{"formula": "monoclinic CuZnO3H3Cl", "sg": "P2_1/m", "xc": "r2SCAN+rVV10", "isochoric specific heat at 298 K [J/(g K)]": 0.668}
{"formula": "Sr2GeO4", "sg": "P21/c", "xc": "DFT-r2SCAN", "isochoric specific heat at 298 K [J/(g K)]": 0.449}
{"formula": "trigonal Ga3Ca3SbSi2O14", "sg": "P321", "xc": "DFT-r2SCAN", "isochoric specific heat at 298 K [J/(g K)]": 0.559}
{"formula": "K2NiF4-type calcium orthosilicate", "sg": "I4/mmm", "xc": "DFT-r2SCAN", "isochoric specific heat at 298 K [J/(g K)]": 0.735}
{"formula": "hexagonal Ga2SrP2", "sg": "P6_3/mmc", "xc": "DFT-r2SCAN", "isochoric specific heat at 298 K [J/(g K)]": 0.395}
{"formula": "monoclinic Ga2Ag2SeS3", "sg": "C2", "xc": "DFT-r2SCAN", "isochoric specific heat at 298 K [J/(g K)]": 0.347}
{"formula": "orthorhombic magnesium metavanadate (MgV2O6)", "sg": "Amm2", "xc": "DFT-r2SCAN", "isochoric specific heat at 298 K [J/(g K)]": 0.714}
{"formula": "trigonal InSiO3", "sg": "P-31m", "xc": "DFT-r2SCAN", "isochoric specific heat at 298 K [J/(g K)]": 0.431}
{"formula": "tetragonal SnMg2SiN4", "sg": "I-42m", "xc": "DFT-r2SCAN", "isochoric specific heat at 298 K [J/(g K)]": 0.527}
{"formula": "margarosanite (PbCa2Si3O9)", "xc": "DFT-r2SCAN", "isochoric specific heat at 298 K [J/(g K)]": 0.499}
{"formula": "rhombohedral MnCrTiP3O12", "sg": "R3c", "xc": "r2SCAN+U", "isochoric specific heat at 298 K [J/(g K)]": 0.663}
{"formula": "tetragonal ZnCdMg6O8", "sg": "P4/mmm", "xc": "DFT-r2SCAN", "isochoric specific heat at 298 K [J/(g K)]": 0.694}
{"formula": "monoclinic InCoF5", "sg": "C2/c", "xc": "r2SCAN+U", "isochoric specific heat at 298 K [J/(g K)]": 0.555}
{"formula": "alpha-LiGaO2", "sg": "R-3m", "xc": "DFT-r2SCAN", "isochoric specific heat at 298 K [J/(g K)]": 0.697}
{"formula": "orthorhombic BaBe2B2O6", "sg": "Fddd", "xc": "DFT-r2SCAN", "isochoric specific heat at 298 K [J/(g K)]": 0.576}
{"formula": "Na5Gd4Si4O16F", "sg": "I-4", "xc": "DFT-r2SCAN", "isochoric specific heat at 298 K [J/(g K)]": 0.493}